Calculated properties

When the (001) surface of Na2CrO4 (space group Cmcm) (ending in half a plane of Na over O, from the bulk band edges) is calculated with r2SCAN, the electron affinity is 3.30 eV.
When a (10-10) slab of AgMgAlF6 (space group P-31c) (outermost layer Mg (out of MgAl), subsurface 2 F, 2 F, Al (out of MgAl) and 2 F, from the bulk band edges) is calculated with HSE06, the electron affinity is 1.05 eV.
When a (011) slab of Sr3MgGe2 (space group Ibam) (outermost layer Ge, subsurface Sr, from the bulk band edges) is calculated with r2SCAN, the electron affinity is 2.73 eV.
We ran r²SCAN+U on the (100) surface of Sr2Co(PO4)2 (space group P21/c) (ending in half a plane of Sr2O2 over PO, from the bulk band edges) and found that its electron affinity is 1.44 eV.